First-principles data

Within DFT-LDA, neutral Sb on the Ca site (Sb_Ca) in Ca4InSb (space group P4/mmm) (24-atom cell) is found to have a DOS within ~0.4 eV of EF of 0.478 states/eV per atom. A neutral vacancy on the S sublattice (V_S) in ordered ScTe0.5S0.5 (space group P63/mmc) (32-atom cell) was studied in r²SCAN, where its DOS within ~0.4 eV of EF equals 0.511 states/eV per atom. Within r²SCAN+SOC, Zr replacing Y (Zr_Y) in LaYAgZn (space group P4mm) (1 in 8) is found to have a DOS within ~0.4 eV of EF of 0.870 states/eV per atom. A neutral Ir vacancy in SrRu2IrGa4 (space group R-3m) (32-atom cell) was studied in GGA-PBEsol, where its DOS within ~0.4 eV of EF equals 0.538 states/eV per atom. W2RuCuAl4 (space group Pmm2) was studied in v2-sregTM, where its DOS within ~0.4 eV of EF equals 0.519 states/eV per atom. phi-AgIn2 (space group I4/mcm) was studied in rev-vdW-DF2 (remark: doubtful), where its DOS within ~0.4 eV of EF equals 0.369 states/eV per atom. Cl substituting for C in Ni3InC (space group R-3m) (1 in 7) was studied in r²SCAN, where its DOS within ~0.4 eV of EF equals 0.425 states/eV per atom. Sc2TaB2 (space group C2/c) was studied in MS-B86bl, where its DOS within ~0.4 eV of EF equals 0.708 states/eV per atom. Within GGA-PBEsol, neutral Sb on the Se site (Sb_Se) in AgCu2SbSe4 (space group I-42m) (32-atom cell) is found to have a DOS within ~0.4 eV of EF of 0.359 states/eV per atom. Within HSE, LaGe (space group Pnma) is found to have a DOS within ~0.4 eV of EF of 0.603 states/eV per atom. Y6Sb2As3Te (space group P-1) was studied in BEEF-vdW, where its DOS within ~0.4 eV of EF equals 0.232 states/eV per atom. Cd replacing Sc (Cd_Sc) in MgScNiCu (space group F-43m) (1 in 8) was studied in DFT-LDA, where its DOS within ~0.4 eV of EF equals 0.609 states/eV per atom. Within r²SCAN+SOC, La3Rh2Ag2Ge4 (space group Immm) is found to have a DOS within ~0.4 eV of EF of 0.591 states/eV per atom. Within GGA-PBEsol, Cu substituting for Pt in Y2PtSi3 (space group P6/mmm) (1 in 4) is found to have a DOS within ~0.4 eV of EF of 0.344 states/eV per atom. Within r²SCAN, P substituting for Te (next to 3 Ag and 3 Sb) in Ag4GeSb3Te8 (space group R-3m) (1 in 16) is found to have a DOS within ~0.4 eV of EF of 0.291 states/eV per atom. Rh3S8 (space group R-3) was studied in MS-B86bl, where its DOS within ~0.4 eV of EF equals 0.337 states/eV per atom.